DFT results

Within DFT-PBEsol, Zr2CoNiSi2 [C2/m, #12] is found to have a Debye temperature from elastic constants of 542.5 K.
Sb4S3 [R-3m, #166] (-0.5% (0001) biaxial strain) was studied in rev-vdW-DF2, where its calculated band gap equals 0.00 eV.
Within DFT-r2SCAN, HfIrCu [Cmcm] is found to have an E_f of -0.67 eV per atom.
VAu [P4/mmm, #123] was studied in DFT (LDA) (remark: not the ground state; doubtful), where its minimum optical phonon frequency ω_min at the Γ point (imaginary modes negative) equals 162.0 cm-1.
Within DFT-HSE06, K2Zn2STeSe [Cm, #8] is found to have a calculated band gap of 2.67 eV.
HfO2 [Pca21] was studied in DFT-HSE06, where its longest Hf bond length in the first coordination shell equals 2.252 angstrom.
VGeO4 [Pmmn, #59] was studied in PET-OMat-S (machine-learned potential), where its GH equals 118.4 GPa, its polycrystalline Young's modulus (Hill) equals 301.0 GPa, its highest Γ-point phonon frequency of the simulation cell equals 759.9 cm-1, its total-energy difference E − E(ordered I41md) equals 1.105 meV atom⁻¹, its Poisson's ratio (Voigt–Reuss–Hill average) equals 0.271 and its polycrystalline longitudinal sound velocity equals 8.527 km s⁻¹.
Within HSE12s, AuSe [I4/m, #87] is found to have a calculated band gap of 0.00 eV. Measurements on AuSe (α, C2/m) find a band gap of 0.6 eV (bulk).
Within r2SCAN+D3(BJ), HfSn2S6 [C2/m] is found to have an average volume per atom of 22.9 Å3/atom.
Within DFT (LDA), PdPt2BiTe [P21/m, #11] (remark: doubtful: it includes the strain energy of another functional's geometry) is found to have an E_f of -0.04 eV per atom.
Within DFT-HSE06, Mg2AlBiO6 [R3, #146] (-0.8% (0001) biaxial strain) is found to have an average electron effective mass of 0.44 m_e.
Within DFT-r2SCAN, monoclinic Ag2CO3 (+0.75% axial strain in the [100] direction) is found to have a calculated Eg (direct) of 1.529 eV.
HfWN [P4/nmm, #129] was studied in DFT (LDA), where its E_f equals -1.42 eV per atom.
Within MACE-MPA-0 (machine-learned potential), CuAuAgIn [F-43m, #216] is found to have an elastic stiffness coefficient c11 of 91.64 GPa, an elastic stiffness coefficient c12 of 104.3 GPa and an elastic stiffness coefficient c44 of 36.27 GPa.
TaNiGa [P-62m] was studied in rSCAN (remark: doubtful: it includes the strain energy of another functional's geometry), where its total energy with respect to the F-43m structure equals 28.46 meV atom⁻¹.
Within M08-HX, TiGeO4 [I-4m2] is found to have a calculated band gap of 7.69 eV.
Within DFT (LDA), CO2 [P42/mnm, #136] (initially P42/mnm) is found to have an incompressibility of 15 GPa. Experiment gives CO2 (I, Pa-3) a bulk modulus of 6 GPa (high-pressure phase, zero-pressure value).
Within DFT-r2SCAN, AuSn2Sb3 [Cc] is found to have a mean bond length between the Au site and its 4 nearest neighbours of 2.676 angstrom.
MnZnGa4O8 [F-43m, #216] (+2% (111) biaxial strain) was studied in DFT-PBEsol, where its maximum site-projected spin moment equals 4.371 μB, its ΔE vs. the undeformed cell equals 8.307 meV atom⁻¹ and its half-trace of the in-plane stress tensor (compression negative) equals 6.404 GPa.
CdClI [P21/m] (+1.2% uniaxial strain along [001]) was studied in HSE12, where its calculated Eg (direct) equals 3.793 eV.
LaGaPBi [C2221, #20] was studied in DFT-HSE06 (remark: doubtful), where its average DOS within approximately ±0.2 eV of the Fermi level equals 0.021 states/eV per atom.
Ti4MoCu3 [P4/mmm, #123] (-2.4% axial strain in the [100] direction) was studied in DFT-r2SCAN, where its net magnetic moment μ equals 0.29 μ_B/atom.
RhCo5 [P-62m, #189] was studied in r2SCAN+rVV10, where its E_f equals 0.00 eV per atom.
Within SCAN, Cs2Ag2HfSe4 [C222] is found to have an average electron effective mass of 0.34 m_e.
C7H8Te [P21, #4] was studied in N12, where its mh* (harmonic average over directions) equals 2.470 m_e.
Within HISS, ordered MgYRh2Sn0.5Si1.5 [P-1, #2] (ordered P-1 structure with 42% unlike-atom pairs) is found to have a calculated band gap of 0.00 eV.
Within DFT-HSE06, LaAuSnS3 [Cmcm, #63] is found to have a calculated band gap of 1.58 eV.
Within HISS, Hf3NiO [Cmcm, #63] is found to have an average DOS within approximately ±0.2 eV of the Fermi level of 0.424 states/eV per atom.
Within r2SCAN+D3(BJ), C4N4O4Si [P21/c, #14] is found to have an average volume per atom of 13.8 Å3/atom.
V2Cu3Pd3 [Fmmm, #69] was studied in DFT-r2SCAN, where its polycrystalline longitudinal sound velocity equals 4.888 km s⁻¹, its polycrystalline shear wave velocity equals 2.305 km s⁻¹ and its Debye temperature from elastic constants equals 322.7 K.
Sr2Pd4As3Pb [P-4m2, #115] was studied in MS-B86bl, where its average DOS within approximately ±0.2 eV of the Fermi level equals 0.537 states/eV per atom.
Within DFT-HSE06, Ba3CdO4 [Amm2, #38] is found to have a calculated band gap of 1.56 eV.